DFT results

## low-density non-crystalline InGaZnO$_4$ (mass density 5.53 g/cm³), In atom (bonded to 5 O and 1 H; to 5 O without the defect; 2.34 Å from the defect) at interstitial H (charge -1; as H on metal; nearest metals In at 1.9 Å, In at 2.3 Å, Ga at 3.2 Å, In at 3.2 Å and In at 3.3 Å)
r²SCAN results
remark: not checked against measurements; a learned potential made the glass; usually not the lowest form at this charge; without the cell's charged background, about 0.2 eV higher per unit of positive charge; with the core hole its sign may differ
In 1s BE shift (initial state only) vs. mean In BE of the defect-free film: -0.08 eV
ΔE$_B$(In 1s, initial state) with respect to the same site in the defect-free cell: -0.20 eV

## Si(111) with every top Si atom bearing a single H, etch step (*Si)SiH(OH)2 + H(g) → *Si• + SiH2(OH)2(g) (H• breaking the last Si-Si back bond), cell area 1.15 nm²
HSE06-D3(BJ)//r2SCAN+rVV10 with a CCSD(T) cluster correction results
remark: not checked against measurements
energy of the separated products relative to the separated reactants: -0.95 eV
energy of the adsorbed product state with respect to the separated reactants: -1.25 eV
product desorption energy: 0.30 eV

## bare Mo(110), reaction nPrCOOH → C4H7O* + O* + H* (in which further bonds part too; nPrCOOH = butanoic acid), 1.12 nm² cell
r2SCAN+rVV10 results
transition-state Bader charge of the reacting H atom: 0.14 e

## amorphous indium-gallium oxide (1:2 In:Ga), Ga atom (bonded to 6 O; 3.91 Å from the defect) at an O vacancy holding one H (charge -1; as H on metal; the missing O was bonded to 1 In and 3 Ga; nearest metals In at 2.0 Å, Ga at 2.1 Å, Ga at 2.2 Å, Ga at 2.4 Å and Ga at 3.2 Å)
r²SCAN results
remark: not checked against measurements; a learned potential made the glass; metals trap two of the electrons, and in HSE06 such forms are almost never as stable as charge +1; without the cell's charged background, about 0.2 eV higher per unit of positive charge; with the core hole its sign may differ
Ga 1s BE shift (initial state only) vs. mean Ga BE of the defect-free film: -0.30 eV
ΔE$_B$(Ga 1s, initial state) with respect to the same site in the defect-free cell: 0.08 eV

## amorphous gallium-zinc oxide (5:1 Ga:Zn), hydroxyl's H at interstitial H (charge +1)
HSE06 on r2SCAN geometries results
remark: such values missed their lab check, which had only other elements; a learned potential made the glass; some sites include a lasting rearrangement of the glass
²H nuclear quadrupole coupling constant C_Q (mean absolute value, 8 sites): 0.238 MHz
minimum magnitude of the ²H quadrupolar coupling constant C_Q over 8 sites: 0.110 MHz
²H nuclear quadrupole coupling constant C_Q (absolute value, maximum over 8 sites): 0.295 MHz
1σ dispersion in the magnitude of C_Q (e²qQ/h) for ²H over 8 sites: 0.064 MHz

## Si-terminated IrSi(011) bearing a SiCl adlayer (axes b < a < c), A = 1.57 nm²
rev-vdW-DF2 results
remark: not checked against measurements; the surface itself rearranges; at best metastable in rev-vdW-DF2
ΔE$_f$ per adsorbate at θ = 10.8 nm⁻² (ref. SiH$_4$(g), HCl(g), H$_2$(g)): -1.27 eV

## CoSi$_2$ in Fm$\bar{3}$m, #225, self-supporting film (orientation (110), thickness 0.75 nm), 4-monolayer film, J ∥ [001], 300 K
RPBE on rescaled r2SCAN geometries results
remark: not checked against measurements
G$_{ball}$/W: 6.38 G₀/nm
conductance per unit cross-section in the ballistic limit: 0.649 ×10¹⁵ S/m²
Sharvin conductance per unit area relative to the bulk value: 0.825
electrical conductivity normalized to the bulk value for the same constant relaxation time: 0.451

## free pair of neutral potassium and strontium atoms, lowest-energy state found, with respect to the isolated atoms
scalar-relativistic PBE0 results
remark: not checked against measurements
interatomic potential at 2 Å: 6.404 eV
interatomic potential at 2.2 Å: 3.950 eV
interatomic potential at 2.4 Å: 2.609 eV
interatomic potential at 2.6 Å: 1.810 eV
interatomic potential at 2.8 Å: 1.284 eV
interatomic potential at 3 Å: 0.916 eV

## MoS$_2$ monolayer on a polar CuInP$_2$Se$_6$ monolayer, 2×2-on-1×1 interface, polar layer strained to the common lattice, with both its dipole and its Cu side facing away from MoS$_2$
optB86b-vdW results
remark: not checked against measurements
binding energy per area between adjacent layers: 20.41 meV/Å^2
vertical separation between the closest atomic planes of neighboring layers: 3.340 Å
electrostatic potential offset of the upper vacuum from the lower vacuum: -0.427 V

## S at the Σ5 (210)[001] symmetric tilt grain boundary in fcc Rh, interstitial solute, 6.19×10¹⁴ atoms/cm²
r2SCAN + Landauer transport results
remark: this method missed its lab check on pure metals' clean boundaries; the solute changed the boundary's structure; may not be converged
solute-induced increase in specific grain boundary resistance: 0.544 fΩ m²
area-normalized resistance: 0.852 fΩ m²
average reflection probability R: 66.7 %
conductance per area from the Landauer formula: 0.7831 ×10¹⁵ S/m²

## phosphosilicate glass (PSG) with P:Si = 1:8 (Si$_{32}$P$_4$O$_{74}$ model), one Xe atom
transition-state theory on r2SCAN on r2SCAN+rVV10 geometries results
remark: not checked against measurements; the glass is a bond-switching model; uncertain by an order of magnitude or more; a real film may be far more permeable; in some cells the gas only turns or shifts at the saddle, or counted from a lower form of the glass
log10 P (P in mol m⁻¹ s⁻¹ Pa⁻¹, dilute gas, 25 °C, median of 5 cells): -61.0
log10 P (P in mol m⁻¹ s⁻¹ Pa⁻¹, dilute gas, 200 °C, median of 5 cells): -43.8
log10 P (P in mol m⁻¹ s⁻¹ Pa⁻¹, dilute gas, 400 °C, median of 5 cells): -35.1
log10 P (P in mol m⁻¹ s⁻¹ Pa⁻¹, dilute gas, 900 °C, median of 5 cells): -26.3

## 2H-WS2 in P63/mmc, B on W's site
r2SCAN+rVV10 results
net atomic charge of B from Bader analysis, defect charge state 0: 1.58 e
net atomic charge of B from Bader analysis, defect charge state -2: 1.59 e

## a-In–Ga–Zn–O with cation ratio In:Ga:Zn = 3:1:2, In atom (bonded to 6 O; 2.64 Å from the defect) at interstitial H (charge -1; as a hydroxyl; nearest metals Zn at 2.3 Å, Zn at 2.5 Å, In at 2.6 Å, In at 2.6 Å and In at 2.9 Å)
r²SCAN results
remark: such values missed their lab check, which had only other elements; a learned potential made the glass; it may ionize in a larger cell; metals trap two of the electrons, and in HSE06 such forms are almost never as stable as charge +1
¹¹⁵In NMR quadrupolar coupling parameter C_Q: 133 MHz
quadrupolar asymmetry parameter η$_Q$: 0.18

## NHNH* → NHN* + H* on Cu(111)
rev-vdW-DF2 results
remark: this method missed its lab check
barrier height from the adsorbed reactant to the transition state: 1.19 eV
transition-state energy relative to the gas-phase reactant: 0.23 eV

## decomposition of CH$_3$NC(CH$_3$)N* to CH$_3$CNCH$_3$* and N* on the Sc/Si-terminated (010) surface of ScSi indexed with c < a < b
harmonic transition-state theory on RPBE//rev-vdW-DF2 results
remark: the program warned about an electronic state
log10(k$_f$/s⁻¹) at 200 °C: -2.9
log10(k$_f$/s⁻¹) at 300 °C: -0.3
log10(k$_f$/s⁻¹) at 400 °C: 1.5
log10 of the backward rate constant in site⁻¹ s⁻¹ at 300 °C and unit coverages: 6.8

## free pair of neutral selenium and ruthenium atoms, lowest state found, impact parameter b = 0, vs. E$_{cm}$
scalar-relativistic r2SCAN results
remark: not checked against measurements
r$_{min}$ at 1000 eV: 0.632 Å
r$_{min}$ at 3000 eV: 0.4571 Å

## pristine α-Al$_2$O$_3$(0001), ligand transfer O* + BBr3 → O-BBr2* + Br*, which hands Br to a top Al atom (originally bonded to 3 O), cell area 1.37 nm²
rev-vdW-DF2//r2SCAN+rVV10 results
remark: not checked against measurements
adsorption energy of the reactant in the initial state, negative when bound: -2.29 eV
energy change from the separated reactants to the product: -3.14 eV

## clean Ru(0001) surface, reaction [C4H9S]* + CoCp(CO)2 → C5H5* + [C4H9S]Co(CO)2 (CoCp(CO)2 = dicarbonyl(cyclopentadienyl)cobalt) at a full inhibitor layer of butanethiol (bound by BuSH → C4H9S* + ½ H2; 5.7 per nm²), 1.57 nm² surface unit cell, gas-phase pressure of 10 Pa
transition-state theory on optB88-vdW//r2SCAN+rVV10 results
remark: not checked against measurements; a higher saddle may lie on the way; an inhibitor lifts off the surface, over an unknown barrier; from a constrained structure, not a true saddle; includes a rearrangement of the surface; other bonds change too; the products lie above the transition state; the top may be a constrained point on the way into the layer; with estimated vibrations
lg(r$_{net}$ / s⁻¹) per site, competing pathways excluded, T = 150 °C: -26.1
lg(r$_{net}$ / s⁻¹) per site, competing pathways excluded, T = 250 °C: -21.4
lg(r$_{net}$ / s⁻¹) per site, competing pathways excluded, T = 350 °C: -18.2

## Si(OSiH$_3$)F$_2$–OSiH$_3$ + H2O (aqueous Si–O cleavage assisted by HF, SiO$_2$ cluster model), microsolvated by 3 extra waters, 1 mol/L etchant, associative route
ωB97M-V/C-PCM//B3LYP-D4 results
remark: this method missed its lab check
Gibbs free energy of the fourth intermediate (adduct) relative to the separated reactants at 25 °C: 61.4 kJ/mol
relative Gibbs energy of TS4 (Si-O bond breaking, 25 °C, separated reactants set to zero): 68.2 kJ/mol
G(product complex) − G(separated reactants) at 25 °C: 51.9 kJ/mol

## amorphous SiO$_2$ with 4.1×10¹⁴ OH/cm², reaction [C6H14Si]H* + RuO4 → [C6H14Si]ORuO2(OH)* at a full inhibitor layer of butyl(dimethylamino)dimethylsilane (bound by SiMe2(nBu)(NMe2) + H* → SiC6H15* + C2H7N; 2.1 per nm²), supercell area of 1.45 nm²
optB88-vdW//r2SCAN+rVV10 results
remark: not checked against measurements; one patch of a glass that a learned potential made; the slab has a lower form
transition-state energy relative to the separated reactants: 0.41 eV
ΔE‡ (from the adsorbed state): 1.09 eV
reaction energy from the separated reactants to the adsorbed products: -1.02 eV

## bare monoclinic HfO$_2$($\bar{1}$11) substrate, ordered monolayer of the sulfonic acid C4H10O3S (R-SO3H → RSO3* + H*, R = butyl, H* on a surface anion), 4.58 molecules/nm², 2 per cell
rev-vdW-DF2 results
remark: this kind of calculation missed its lab check; such changes were mostly too negative
surface-dipole contribution to the work function change on coating (vacuum-level step, no band bending): -1.13 eV

## CHNH on N/Ti-terminated TiN(100)
rev-vdW-DF2 results
remark: this method missed its lab check
formation energy relative to CH$_4$(g), NH$_3$(g) and H$_2$(g): 1.84 eV

## monoclinic (P21/c) HfO2 with Gd on 6.25% of the cation sites and compensating vacancies on 1.56% of the O sites, clamped to the polar phase's (001) plane at 0% biaxial strain, in its own lowest orientation, one quasi-random Hf30Gd2O63 cell
PBEsol results
remark: not checked against measurements
average clamped static dielectric constant: 18.0
out-of-plane static permittivity at fixed strain, long axis along the film normal and twofold axis in plane: 15.4
orientationally averaged ε$_∞$: 4.91
smallest principal component of the clamped static dielectric tensor: 15.1
middle principal static relative permittivity at fixed strain: 19.1
maximum principal static dielectric constant, strain-clamped: 19.7

## O at a subsurface interstitial site of Pd(111), 1.7 × 10¹⁴ O atoms/cm², most stable position down to a depth of 2.15 Å
rev-vdW-DF2 results
largest atomic displacement in the host lattice: 0.71 Å
elastic energy of the host crystal: 1.00 eV

## zinc-blende SiGe in F-43m, B on Si's site next to a vacancy of Si, an ordered alloy, charge -1, spin 1, about Cs symmetry, nucleus: Ge with 3 Si at 2.42 to 2.43 Å, 3.54 Å from the atom with the most spin, mean of 2 alike
HSE06 results
remark: the isotropic part lacks core polarization
isotropic ⁷³Ge hyperfine constant: -102 MHz
⁷³Ge anisotropic hf coupling A$_{aniso}$ (A∥ = A$_{iso}$ + 2A_aniso): -7.27 MHz

## amorphous gallium-zinc oxide (1:1 Ga:Zn), Ga atom (neighbours O at 1.82, 1.83, 1.83 and 1.88 Å; nearest metal Ga at 3.03 Å; 2.47 Å from the defect) at interstitial H (charge 0; as H on metal; nearest metals Zn at 1.8 Å, Zn at 1.9 Å, Ga at 2.5 Å, Ga at 3.2 Å and Zn at 3.5 Å)
r²SCAN results
remark: a learned potential made the glass; the structure isn't a minimum in HSE06; this form is never the stable one in HSE06
s-like net spin within the atom's PAW radius: -0.002 electrons
atomic p spin population (PAW sphere): -0.004 electrons
net spin of d character in the atom's projector augmented-wave sphere: -0.001 electrons

## TaN in P$\bar{6}$m2, #187, F bound to the N vacancy, F coordinated by 6 Ta and 8 N
r²SCAN results
net Bader charge of fluorine: -0.83 e
volume of the F atom's Bader basin: 8.4 Å^3

## bare monoclinic ZrO$_2$($\bar{1}$11) substrate, ordered monolayer of the phosphonic acid C10H6F17O3P (R-PO(OH)2 → RPO3H* + H*, R = 1H,1H,2H,2H-perfluorodecyl, H* on a surface anion)
r2SCAN+rVV10 on rev-vdW-DF2 geometries results
remark: not checked against measurements; a small difference, which magnifies errors; at one density or more, protons moved, so the layer isn't quite the equation's product
differential reaction energy per molecule from 2.25 to 3.38 molecules/nm² (negative = favorable): -3.0 eV

## gaseous CF2ClCF2Cl, name: 1,2-dichlorotetrafluoroethane
ωB97X-D3(BJ) results
bond length r(C-Cl): 1.754 Å
bond length r(C-F): 1.337 Å
r(C-C): 1.557 Å

## gas-phase dissociative electron attachment e⁻ + GaMe(OH) → GaMe + OH⁻
PBE0-D3(BJ)//ωB97X-D3(BJ) results
remark: not checked against measurements
E$_{th}$ (thermochemical, 0 K): 1.31 eV

## Ni$_3$Si in Pm$\bar{3}$m, #221, N bound to the Si vacancy
RPBE on rescaled r2SCAN geometries results
remark: not checked against measurements
log10 of the vacancy concentration per host atom required to trap 50% of the N at 100 °C: -15.9
log10 of the vacancy concentration per host atom required to trap 50% of the N at 400 °C: -9.5
log10 of the vacancy concentration per host atom required to trap 50% of the N at 800 °C: -6.6

## 4H-SiC in P63mc, Na on C's site, 4H polytype, hexagonal (h) C site, charge +3, Na relaxed off the site, like an interstitial beside a vacancy, no free-carrier scattering, 1e20 defects/cm³
r2SCAN + T-matrix and Boltzmann transport results
remark: this method missed its lab check on dopants that give free carriers
mode-averaged phonon scattering rate at 2 THz due solely to defect-induced mass disorder: 0.011 ns⁻¹
mode-averaged phonon scattering rate at 3 THz due solely to defect-induced mass disorder: 0.057 ns⁻¹
mode-averaged phonon scattering rate at 4 THz due solely to defect-induced mass disorder: 0.19 ns⁻¹
mode-averaged phonon scattering rate at 6 THz due solely to defect-induced mass disorder: 1.2 ns⁻¹
mode-averaged phonon scattering rate at 8 THz due solely to defect-induced mass disorder: 7.1 ns⁻¹
mode-averaged phonon scattering rate at 12 THz due solely to defect-induced mass disorder: 6.0 ns⁻¹